Simulation summary

Within transition-state theory on ωB97M-V//r²SCAN+rVV10, the reaction N-H* + Si2H6 → N-SiH2(SiH3)* + H2 on amorphous Si3N4 with 4.3×10¹⁴ cm⁻² NH2 and 4.3×10¹⁴ cm⁻² NH (1.16 nm² cell, gas at 10 Pa) (remark: r2SCAN+rVV10 missed its lab check on sticking probabilities; a lower path may exist; its edge-sharing tetrahedra may be unusually reactive; one patch of a glass that a learned potential made; the slab has a lower form) is found to have an Arrhenius activation energy of the reaction from the adsorbed state at 250 °C of 1.47 eV, a log10 of the rate constant from the adsorbed state in s⁻¹ at 250 °C of -2.6, a log10(k_rev/s⁻¹) at 250 °C of -7.3 and a log10 of the fraction of impinging molecules that react at 250 °C of -14.0. The reaction O-H* + MoCl5 → O-MoCl4* + HCl at a full inhibitor layer of bis(dimethylamino)dimethylsilane (bound by SiMe2(NMe2)2 + H* → SiC4H12N* + C2H7N; 2.1 per nm²), less one molecule per cell, on amorphous SiO2 with 4.1 OH per nm² (1.45 nm² cell, gas at 10 Pa) was studied in transition-state theory on r²SCAN+rVV10 (remark: not checked against measurements; one patch of a glass that a learned potential made; the reference layer relaxed to a lower form; the slab has a lower form; with estimated vibrations), where its Arrhenius activation energy of the reaction from the adsorbed state at 400 °C equals 0.83 eV, its log10 of the prefactor of the reaction from the adsorbed state in s⁻¹ at 400 °C equals 13.2, its log10 of the rate constant from the adsorbed state in s⁻¹ at 400 °C equals 7.0, its log10(k_rev/s⁻¹) at 400 °C equals 8.3, its Arrhenius activation energy for product desorption into the gas phase at 400 °C equals 0.21 eV and its log₁₀ of the Arrhenius prefactor for desorption of the gaseous reaction product, in s⁻¹, at 400 °C equals 14.3. Within transition-state theory on r²SCAN+rVV10, the reaction GaCl3 → GaCl2* + Cl* on pristine TiN(100) (1.16 nm² cell, gas at 10 Pa) (remark: this method missed its lab check on sticking probabilities; a higher saddle may lie on the way; other bonds change too; the adsorbed molecule has a nearly broken bond; the saddle may be that of another motion) is found to have an Arrhenius activation energy of the reaction from the adsorbed state at 250 °C of 0.36 eV, a log10 of the prefactor of the reaction from the adsorbed state in s⁻¹ at 250 °C of 11.8, a log10 of the rate constant from the adsorbed state in s⁻¹ at 250 °C of 8.3 and a log10 of forward reaction events per site per second at 250 °C, disregarding the reverse reaction of 4.2. The reaction triazole → C2H3N3* (with its ring open; triazole = 1,2,4-triazole) on bare molybdenum(110) (1.12 nm² cell, gas at 10 Pa) was studied in transition-state theory on optB88-vdW//r²SCAN+rVV10 (remark: r2SCAN+rVV10 missed its lab check on sticking probabilities), where its Arrhenius activation energy of the reaction from the adsorbed state at 250 °C equals 0.22 eV, its log10 of the rate constant from the adsorbed state in s⁻¹ at 250 °C equals 11.1, its log10(k_rev/s⁻¹) at 250 °C equals -8.4 and its log10 of the fraction of impinging molecules that react at 250 °C equals 0.0. Within transition-state theory on rev-vdW-DF2//r²SCAN+rVV10, the reaction Ru(EtCp)2 → C14H17Ru* + H* (by C-H scission; Ru(EtCp)2 = bis(ethylcyclopentadienyl)ruthenium) at a full inhibitor layer of isopropanol (bound by iPrOH → C3H7O* + ½ H2; 3.8 per nm²), less one molecule per cell, on bare Ru(0001) (1.57 nm² cell, gas at 10 Pa) (remark: not checked against measurements; a lower path may exist; the inhibitors move aside, over an unknown barrier; the top may be a constrained point on the way into the layer; with estimated vibrations) is found to have an Arrhenius activation energy of the reaction from the adsorbed state at 250 °C of 1.43 eV, a log10 of the rate constant from the adsorbed state in s⁻¹ at 250 °C of -0.7, a log10(k_rev/s⁻¹) at 250 °C of 7.4 and a log10 of the fraction of impinging molecules that react at 250 °C of -12.0. Within transition-state theory on optB88-vdW//r²SCAN+rVV10, the reaction O-H* + MoCl5 → O-MoCl4* + HCl at a full inhibitor layer of (dimethylamino)trimethylsilane (bound by SiMe3(NMe2) + H* → SiC3H9* + C2H7N; 2.7 per nm²), less one molecule per cell, on a-Al2O3 slab with 7.2 surface OH per nm² (1.11 nm² cell, gas at 10 Pa) (remark: not checked against measurements; one patch of a glass that a learned potential made; the slab has a lower form; with estimated vibrations) is found to have an Arrhenius activation energy of the reaction from the adsorbed state at 400 °C of 0.05 eV, a log10 of the rate constant from the adsorbed state in s⁻¹ at 400 °C of 12.8, a log10(k_rev/s⁻¹) at 400 °C of 11.8 and a log10 of the fraction of impinging molecules that react at 400 °C of 0.0. The reaction [C8H17S]* + Ru(EtCp)2 → EtCp* + [C8H17S]Ru(EtCp) (Ru(EtCp)2 = bis(ethylcyclopentadienyl)ruthenium) at a full inhibitor layer of 1-octanethiol (bound by OctSH → C8H17S* + ½ H2; 6.1 per nm²) on bare copper(111) (1.48 nm² cell, gas at 10 Pa) was studied in transition-state theory on optB88-vdW//r²SCAN+rVV10 (remark: not checked against measurements; an inhibitor lifts off the surface, over an unknown barrier; from a constrained structure, not a true saddle; with estimated vibrations), where its Arrhenius activation energy of the reaction from the adsorbed state at 250 °C equals 8.70 eV, its log10 of the rate constant from the adsorbed state in s⁻¹ at 250 °C equals -69.9 and its log10 of the fraction of impinging molecules that react at 250 °C equals -82.9. The reaction Ru(EtCp)2 → C14H17Ru* + H* (by C-H scission, and then H2O leaves to the gas; Ru(EtCp)2 = bis(ethylcyclopentadienyl)ruthenium) at a full inhibitor layer of bis(dimethylamino)dimethylsilane (bound by SiMe2(NMe2)2 + H* → SiC4H12N* + C2H7N; 1.4 per nm²), less one molecule per cell, on Cu2O(100) slab with 5.6 bridge-bonded OH per nm² (native Cu oxide model) (1.43 nm² cell, gas at 10 Pa) was studied in transition-state theory on HSE06-D3(BJ)//r²SCAN+rVV10 (remark: not checked against measurements; with estimated vibrations), where its Arrhenius activation energy of the reaction from the adsorbed state at 250 °C equals 1.65 eV, its log10 of the rate constant from the adsorbed state in s⁻¹ at 250 °C equals -2.3, its log10(k_rev/s⁻¹) at 250 °C equals 10.8 and its log10 of the fraction of impinging molecules that react at 250 °C equals -7.8. Within transition-state theory on optB88-vdW//r²SCAN+rVV10, the reaction O-H* + Ru(tmm)(CO)3 → O-Ru(CO)3(tmm·H)* (Ru(tmm)(CO)3 = tricarbonyl(trimethylenemethane)ruthenium) at a full inhibitor layer of (dimethylamino)trimethylsilane (bound by SiMe3(NMe2) + H* → SiC3H9* + C2H7N; 2.5 per nm²) on amorphous HfO2 with 6.7 OH per nm² (1.19 nm² cell, gas at 10 Pa) (remark: not checked against measurements; from a constrained structure, not a true saddle; one patch of a glass that a learned potential made; with estimated vibrations) is found to have an Arrhenius activation energy of the reaction from the adsorbed state at 250 °C of 2.17 eV, a log10 of the rate constant from the adsorbed state in s⁻¹ at 250 °C of -9.0, a log10(k_rev/s⁻¹) at 250 °C of 3.8 and a log10 of forward reaction events per site per second at 250 °C, disregarding the reverse reaction of -14.8. The reaction [C4H9O]* + Ru(tmm)(CO)3 → [C4H9O]Ru(tmm)(CO)2* + CO (Ru(tmm)(CO)3 = tricarbonyl(trimethylenemethane)ruthenium) at a full inhibitor layer of butanal (bound by butanal + H* → C4H9O*; 3.0 per nm²) on m-ZrO2(-111) hydroxylated with 4.5 bridging OH nm⁻² (1.33 nm² cell, gas at 10 Pa) was studied in transition-state theory on optB88-vdW//r²SCAN+rVV10 (remark: not checked against measurements; an unconfirmed saddle; with estimated vibrations), where its Arrhenius activation energy of the reaction from the adsorbed state at 250 °C equals 2.02 eV, its log10 of the rate constant from the adsorbed state in s⁻¹ at 250 °C equals -6.3, its log10(k_rev/s⁻¹) at 250 °C equals 12.8 and its log10 of the fraction of impinging molecules that react at 250 °C equals -17.6. Within transition-state theory on r²SCAN+rVV10, the reaction Hacac → C5H7O2* + H* (by C-H scission; Hacac = acetylacetone (enol)) on bare tungsten(110) (1.13 nm² cell, gas at 10 Pa) (remark: this method missed its lab check on sticking probabilities) is found to have an Arrhenius activation energy of the reaction from the adsorbed state at 250 °C of 0.11 eV, a log10 of the prefactor of the reaction from the adsorbed state in s⁻¹ at 250 °C of 13.2, a log10 of the rate constant from the adsorbed state in s⁻¹ at 250 °C of 12.2, a log10(k_rev/s⁻¹) at 250 °C of 4.9 and a log10 of the fraction of impinging molecules that react at 250 °C of 0.0.